First-principles data

| compound | system | method | remark | initial-state In 1s binding-energy shift (relative to its element's mean in the defect-free film) [eV] | initial-state In 1s binding-energy shift (relative to the same atom without the defect) [eV] |
|---|---|---|---|---|---|
| amorphous InGaZnO4 (cooled at 3 K/ps) | In atom (bonded to 5 O; to 6 O without the defect; 2.47 Å from the defect) at an O vacancy (charge +2; the missing O was bonded to 1 In and 2 Ga; nearest metals Ga at 2.2 Å, In at 2.5 Å, Ga at 2.7 Å, Ga at 3.2 Å and In at 3.7 Å) | DFT (r2SCAN) | not checked against measurements; a learned potential made the glass; includes a lasting rearrangement of the glass; without the cell's charged background, about 0.2 eV higher per unit of positive charge; with the core hole its sign may differ | 0.57 | 0.32 |